freestanding Hf₀.₅Zr₀.₅O₂ membrane with (-111) faces and 6 cation layers, derived from the monoclinic P21/c polymorph, Hf and Zr in alternate planes, with 2 H2O taken up on each face, doped with 1 Si for Hf per 44 Å² cell, dopants in the middle layers | LDA on r2SCAN+rVV10 geometries (remark: not checked against measurements) | solution energy (taking up α-cristobalite and giving off monoclinic HfO2): 1.919 eV per Si